Computed values

Crystal  System  Method  Remark  HOMO level, with the atom-side vacuum level as zero [eV]  Absolute LUMO level on the vacuum scale, atom side [eV]
K adatom on pristine freestanding monolayer h-BN  adsorption configuration, supercell of 72 atoms excluding the adatom  HSE06+rVV10 on r2SCAN+rVV10 geometries  -  -2.64  -1.82
Ir adatom on a free-standing h-BN monolayer with a 21.8° 5-7 grain boundary with N-N bonds  at its adsorption site for approach from above, sheet supercell of 96 atoms  r2SCAN+rVV10  the cell has a second, opposite boundary  -4.97  -3.58
Cu adatom on a free-standing 1T-PtSe<sub>2</sub> monolayer with a nearest-neighbour Se divacancy across the layer, one vacancy in the top and one in the bottom face  adsorption configuration, supercell of 46 atoms excluding the adatom  r2SCAN+rVV10  -  -5.11  -4.68
Ag adatom on a free-standing 1T-HfS<sub>2</sub> monolayer with a nearest-neighbour S divacancy across the layer, one vacancy in the top and one in the bottom face  adsorption configuration, supercell of 46 atoms excluding the adatom  HSE06+rVV10 on r2SCAN+rVV10 geometries  -  -4.94  -4.65
Pt adatom on a free-standing 1T-ZrS<sub>2</sub> monolayer with a nearest-neighbour S divacancy across the layer, one vacancy in the top and one in the bottom face  adsorption configuration, supercell of 46 atoms excluding the adatom  r2SCAN+rVV10  -  -5.16  -5.04
one Al atom on free-standing monolayer 1H-MoTe2 with O in place of one Te of the upper face  where it lands from above, in a periodic sheet of 63 atoms  HSE06+rVV10 on r2SCAN+rVV10 geometries  -  -4.76  -3.87
single Al atom on freestanding 1H-WSe<sub>2</sub> monolayer with two adjacent Se vacancies in the top Se layer  at its adsorption site for approach from above, sheet supercell of 79 atoms  r2SCAN+rVV10  -  -5.12  -4.53
lone Cu atom on a substrate-free pristine 1H-WS<sub>2</sub> single layer  adsorption configuration, supercell of 81 atoms excluding the adatom  r2SCAN+rVV10  -  -4.30  -3.98